{"formula": "FE Hf0.5Zr0.5O2(001) (Pca2_1) between Si-terminated CoSi2(001) plates with no voltage across them", "case": "8 cation planes thick, ordered alloy, fluorite-type CoSi2 strained to fit the film, abrupt single-domain model, polarization counted from cubic fluorite, with 1/2 F added for each outermost cation at its top interface, polarized toward the top interface", "xc": "r²SCAN+rVV10", "remark": "not checked against measurements; the electrode is strained by up to 5.1%; includes any change in the interface's reconstruction", "energy change from the stoichiometric interface (relative to F2 at 0 K, uncorrected) [eV per F added]": -3.70}